Simulation summary

Formula & Symmetry & System & Theory & Density of states N(E) averaged over approximately E_F ± 0.2 eV [states/eV per atom] \\
\hline
Pt3Au2Cu4 & C2/m & (001) surface, 15.6 Å film & HSE06 hybrid DFT & 0.246 \\